## RuCuBi2O6 (R3)
PBEsol results
remark: not the ground state; without LO-TO splitting
highest zone-center phonon frequency: 587 cm-1

## Fe2Mn2Al (R-3m)
PBEsol results
transverse speed of sound in a polycrystal: 3.693 km/s
elastic Debye temperature: 551.7 K

## BaSrPdZn (R3m)
HSE06 results
formation energy: -0.51 eV/atom

## Ba3ZrSnPbO9 (P3m1)
HSE06 results
formation energy: -2.46 eV/atom

## BaSrWAlO6 (F-43m)
PBEsol results
bulk modulus: 184 GPa

## MgZnSe2 (R-3m), +2% (0001) biaxial strain, out-of-plane dimension fixed
HSE06 results
calculated smallest direct gap: 1.488 eV

## HfZrPtTe6 (Cm)
r²SCAN+rVV10 results
volume: 29.7 Å³/atom

## CsRbK2Zn2O4 (Amm2)
r²SCAN+D3(BJ) results
mean electronic relative permittivity: 2.860
long-wavelength refractive index (mean over directions): 1.691

## KScC2O6 (R-3)
PBEsol results
static dielectric constant: 8.5

## Sc5SbP4 (Immm)
HSE06 results
calculated band gap: 0.00 eV

## BaRuP (P4/nmm)
PBEsol results
density of states within about 0.2 eV of the Fermi level: 0.666 states/eV per atom
shear modulus (Hill average): 21.65 GPa
Young's modulus (Hill average): 54.40 GPa
elastic constant C11: 130.0 GPa
elastic constant C12: 37.54 GPa
elastic constant C13: 12.62 GPa

## Mg6SeTe5 (R3), +3% biaxial strain in the (10-10) plane
r²SCAN results
calculated smallest direct gap: 2.585 eV

## Na2LiVS2Se2 (P2)
PET-MAD-S 1.6 (machine-learned potential) results
transverse speed of sound in a polycrystal: 1.389 km/s
elastic Debye temperature: 141.4 K

## In2AlNSb2 (P3m1), at 2 GPa
PBEsol results
volume: 24.7 Å³/atom

## CdHg3Se3Te (R3m)
PET-MAD-S 1.6 (machine-learned potential) results
formation energy: -0.36 eV/atom

## Zr2VZn (P4/mmm), in the unit cell of Ti2VZn
PBEsol results
resistivity times mean free path, ρλ (in the basal plane): 6.344 10⁻¹⁶ Ω m²
resistivity times mean free path, ρλ (along c): 10.21 10⁻¹⁶ Ω m²

## RuCo2Ag (P3m1), at 9 gigapascals
OFR2 results
density of states within about 0.2 eV of the Fermi level: 0.851 states/eV per atom
mean Fermi velocity: 3.345 10⁵ m/s
spin polarisation near the Fermi level: -7.09 %
largest spin moment on one atom: 1.717 μB

## W2CrFe (Fm-3m), in the unit cell of Ta2CrFe
MACE-MPA-0 (machine-learned potential) results
remark: without LO-TO splitting
highest zone-center phonon frequency: 208 cm-1

## LaLuCu2O2Se2 (P4mm), -2.4% uniaxial strain parallel to [100]
r²SCAN+D4 results
remark: without LO-TO splitting
highest zone-center phonon frequency: 515 cm-1

## YAl3O6 (R-3)
MACE-MPA-0 (machine-learned potential) results
elastic constant C44: 66.61 GPa
highest zone-centre vibration of the computed cell: 689.5 cm⁻¹
Poisson's ratio (Hill average): 0.260
longitudinal speed of sound in a polycrystal: 8.655 km/s
transverse speed of sound in a polycrystal: 4.932 km/s
elastic Debye temperature: 739.4 K

## Ge4PbC3 (P3m1), on the lattice of Ge4SnC3
HISS+SOC results
calculated band gap: 0.00 eV

## Ta4Nb4NiPd3 (I4mm)
PET-OMAD-S (machine-learned potential) results
lowest optical phonon at the zone centre (negative if imaginary): 49.26 cm⁻¹

## CaPb3Te2Br4 (Pm)
r²SCAN+rVV10 results
mean electron effective mass: 0.40 m_e

## Cd2Sn2P3Sb (C2)
HSE06 results
mean electron effective mass: 0.06 m_e

## Cs2LiIrCl6 (P-3m1)
evGW0@r²SCAN results
calculated band gap: 5.12 eV

## Mg3ZrPt4 (Im-3m)
HISS+SOC results
calculated band gap: 0.00 eV

## Ta2V3Mn (R-3m), in the unit cell of Zr2V3Mn
HSE06 results
calculated band gap: 0.00 eV

## Ge (C2/m)
r²SCAN results
mean distance from the Ge site to its 4 nearest neighbours: 2.462 Å

## Zr4GeC2S (P-6m2)
PET-OMat-S (machine-learned potential) results
elastic constant C44: 109.7 GPa
Poisson's ratio (Hill average): 0.238
longitudinal speed of sound in a polycrystal: 6.498 km/s
transverse speed of sound in a polycrystal: 3.808 km/s
elastic Debye temperature: 497.8 K

## MgSe2 (R-3m)
r²SCAN results
volume: 24.8 Å³/atom

## LuAuO2 (R-3m)
PBEsol results
remark: without LO-TO splitting
highest zone-center phonon frequency: 663 cm-1

## MgMn2Hg2Te5 (Imm2)
MACE-MPA-0 (machine-learned potential) results
remark: not the ground state
bulk modulus: 39 GPa